compound; space group; system; method; remark; result
diamond cubic Si; Fd-3m; P substituting for Si, 1 in 32; revPBE; -; substitutional energy 0.31 eV
monoclinic Li4SbVO6; C2, #5; -; DFT-PBE; -; mean atomic volume 9.7 A^3/atom
Y2BNBr2; -; C substituting for N in a sheet, 1 in 4; vdW-DF-cx; doubtful: it includes the strain energy of another functional's geometry; substitutional energy 2.26 eV
K2NiF4-type MnSr2O4; -; (001)-oriented surface, 18.8 Å film; AM05; "not the ground state; doubtful"; work function φ 2.73 eV
rhombohedral BiSbSTe2; R3m, #160; ultrathin sheet, 3 layers; r2SCAN+D3(BJ); doubtful; electron affinity (EA) 4.28 eV
monoclinic Zr2CoNiSi4 (zirconium cobalt nickel silicide); Pm, #6; Hf substituting for Zr (next to 2 Ni, 7 Si and 4 Zr), 12.5% Hf; DFT-PBEsol; -; "length of lattice vector a 5.196 Å; b 3.684 Å; unit cell dimension c 6.105 Å; mean dopant-site bond length (CN = 13) 2.978 Å; ΔV/V (per-atom volumes) -0.076 %"
orthorhombic Li3PS2Se2; Fmm2, #42; -; RPBE; -; "calculated maximum bandgap in the neighbourhood of the Fermi energy 2.353 eV; calculated energy of the lowest unoccupied state relative to the highest occupied state 2.353 eV"
trigonal PbCdSe2 (lead cadmium selenide); P3m1, #156; neutral Cd-on-Pb antisite defect (site 2 of 2), 32-atom cell; rev-vdW-DF2; -; "mean radial shift ⟨Δr⟩ of the defect's first neighbours (negative if inward) 0.119 Å; largest displacement magnitude among host-lattice atoms 0.362 Å"